Simulation summary

r2SCAN gives LuN3W (R3c) a density of 11.02 g/cm³, a mean distance to the nearest neighbour of 1.954 Å, a lattice constant a of 5.464 Å, a lattice constant c of 14.01 Å and a mean distance from the Lu site to its 6 nearest neighbours of 2.338 Å.
HSE06 gives Cu2NiPt (P4/mmm) a mean Fermi velocity of 5.640 10⁵ m/s, a shear modulus (Hill average) of 52.83 GPa, a Young's modulus (Hill average) of 144.4 GPa, an elastic constant C11 of 221.7 GPa, an elastic constant C12 of 175.2 GPa and an elastic constant C13 of 153.7 GPa.
SevenNet-0 (machine-learned potential) gives Bi2CaS4 (C2/m) a shear modulus (Hill average) of 14.75 GPa, a Young's modulus (Hill average) of 35.79 GPa, a highest zone-centre vibration of the computed cell of 258.6 cm⁻¹, a Poisson's ratio (Hill average) of 0.213, a longitudinal speed of sound in a polycrystal of 2.891 km/s and a transverse speed of sound in a polycrystal of 1.745 km/s.
LAK predicts that PdSb2Ti6 (P-62m) has a formation energy of -0.37 eV/atom.
PBEsol gives Hg3SSe2 (C2/c) a lowest optical phonon at the zone centre (negative if imaginary) of -44.56 cm⁻¹.
rSCAN gives AlAsGaN (P2221) (biaxial ε_∥ = -2%, (010) plane) (remark: doubtful: the average over energy may be far from the value at the Fermi level itself, and can even change the other way) a density of states within about 0.2 eV of the Fermi level of 0.152 states/eV per atom.
r2SCAN gives K2CaCdSb2 (P-4m2) a lowest optical phonon at the zone centre (negative if imaginary) of 71.92 cm⁻¹, a mean lattice thermal conductivity at 300 K of 1.528 W/(m K), a lattice thermal conductivity across the c axis at 300 K of 1.830 W/(m K), a lattice thermal conductivity along the c axis at 300 K of 0.924 W/(m K) and a mean lattice thermal conductivity at 300 K with a single isotope of each element of 1.539 W/(m K).
PBEsol gives Au2LaP2Sr (P-3m1) a bulk modulus of 86 GPa.